Compound & Space group & Case & Method & Remark & Substitution energy [eV] \\
\hline
Se$_4$V$_5$ & I4/m & $\mathrm{Lu_{V}}$ (12-fold site), 1-in-15 replacement & r2SCAN+SOC & doubtful: it includes the strain energy of another functional's geometry & 1.1 \\
β-O$_7$Si$_2$Y$_2$ & - & $\mathrm{Ag_{Y}}$, 1-in-6 replacement & r2SCAN-L & doubtful: it includes the strain energy of another functional's geometry & 10.9 \\
A15 AuTa$_3$ & - & $\mathrm{Y_{Ta}}$, 1-in-24 replacement & MACE-MPA-0 (machine-learned potential) & - & 0.6 \\
GaLaNi$_2$ & R-3m & $\mathrm{Co_{Ni}}$, 1-in-16 replacement & DFT-HSE06 & - & 1.1 \\
Ag$_2$Ga$_2$SeTe$_3$ & C2 & $\mathrm{Sb_{Te}}$ (site 2 of 2), 1-in-12 replacement & optB86b-vdW & doubtful: it includes the strain energy of another functional's geometry & 1.0 \\
Fe$_2$KRbSe$_4$ & C2 & $\mathrm{Ni_{Fe}}$ (site 2 of 2), 1-in-8 replacement & DFT-PBEsol & - & 0.7 \\
GeO$_4$Zr & I4$_1$/a & $\mathrm{Sc_{Ge}}$, 1-in-8 replacement & DFT-PBEsol & - & -2.3 \\
InPd$_6$Ti & P4/mmm & $\mathrm{Nb_{Ti}}$, 1-in-4 replacement & WC & doubtful: it includes the strain energy of another functional's geometry & 0.6 \\
Bi$_2$FeMgO$_6$ & R3 & $\mathrm{Sn_{Bi}}$ (site 2 of 2), 1-in-8 replacement & DFT-r2SCAN & doubtful: the cells may differ in a second way, such as a distortion that only some of them made, so their differences needn't come from the stated change & -1.8 \\
Ca$_2$PdSi$_3$Zn$_4$ & P-4m2 & $\mathrm{Cd_{Ca}}$, 1-in-8 replacement & r2SCAN+SOC & doubtful: it includes the strain energy of another functional's geometry & 2.5 \\
ZrGe & Pnma & Ga substituting for Ge, 1 in 16 & DFT-PBEsol & - & 0.2 \\
Cd3ZnS2Te2 & Pmm2 & P substituting for Te (next to 2 Cd and 2 Zn), 1 in 8 & DFT-PBEsol & - & 1.1 \\
Ga3AlSeTe5 & Cm & N substituting for Se, 1 in 5 & DFT (LDA) & doubtful: it includes the strain energy of another functional's geometry & 1.8 \\
AgCd2GaTe4 & I-42m & Ge substituting for Ga, 1 in 4 & DFT-HSE06 & - & 1.7 \\
Y2Au4ZnGa3 & C222 & Pd substituting for Au (site 2 of 3), 1 in 12 & optPBE-vdW & doubtful: it includes the strain energy of another functional's geometry & -0.5 \\
InPd$_2$Sr$_5$ & Fmmm & $\mathrm{Ba_{Sr}}$ (3-fold site), 1-in-20 replacement & DFT-PBEsol & - & 0.1 \\
PdZn$_8$ & I4/mmm & $\mathrm{Ag_{Zn}}$ (next to 2 Pd and 10 Zn), 1-in-24 replacement & r2SCAN+D3(BJ)-ATM & - & -0.1 \\
O$_3$SiZn & Ibam & $\mathrm{Sn_{Si}}$, 1-in-8 replacement & DFT-HSE06 & - & 5.1 \\
YC3O6H3 & R3m & N substituting for O (2-fold site), 1 in 12 & DFT-HSE06 & - & 4.3 \\
monoclinic O$_3$Sc$_2$ & - & $\mathrm{Y_{Sc}}$ (site 2 of 3), 1-in-18 replacement & DFT-r2SCAN & - & 0.1 \\
tetragonal Cu2 Hg1 Sn1 Te4 & I$\bar{4}$2m & Lu-for-Sn substitution, substituted fraction x = 1/4 & DFT-r2SCAN & - & -2.0 \\
MoSeTe & Imm2 & $\mathrm{As_{Se}}$ (site 2 of 2), 1-in-8 replacement & DFT (LDA) & doubtful: it includes the strain energy of another functional's geometry & 1.3 \\
AgTi$_2$ & I4/mmm & $\mathrm{Y_{Ti}}$, 1-in-18 replacement & r2SCAN+SOC & - & 0.8 \\
Fe$_2$O$_7$P$_2$ & C2/m & $\mathrm{Ge_{P}}$, 1-in-6 replacement & optB86b-vdW & doubtful: it includes the strain energy of another functional's geometry & 1.5 \\
AuNb$_6$Rh & Pm-3 & $\mathrm{Hf_{Nb}}$, 1-in-24 replacement & PET-OMat-S (machine-learned potential) & - & -0.2 \\
HfSiO4 & I41/amd & Na substituting for Hf, 1 in 6 & DFT-PBEsol & - & 13.3 \\
Cu$_2$O$_4$SnZn & Pmm2 & $\mathrm{Mg_{Cu}}$ (site 1 of 2), 1-in-8 replacement & DFT (LDA) & doubtful: it includes the strain energy of another functional's geometry & -4.2 \\
BPt$_2$ & P6$_3$/mmc & $\mathrm{Ti_{Pt}}$, 1-in-16 replacement & LAK & doubtful: it includes the strain energy of another functional's geometry & -1.5 \\
CsS$_2$Sc & R3m & $\mathrm{N_{S}}$ (site 2 of 2), 1-in-14 replacement & DFT-PBEsol & - & 3.3 \\
L12 AlPt$_3$ & - & $\mathrm{Sn_{Al}}$, 1-in-8 replacement & DFT-r2SCAN & - & 1.4 \\
AlAs$_4$GaIn$_2$ & Pm & $\mathrm{Te_{As}}$ (next to 1 Ga and 3 In), 1-in-16 replacement & r2SCAN+D3(BJ)-ATM & doubtful: it includes the strain energy of another functional's geometry & 0.9 \\
Rh6B2Sn3Bi2 & P-62m & Pd substituting for Rh, 1 in 12 & PET-OMat-S (machine-learned potential) & - & 0.2 \\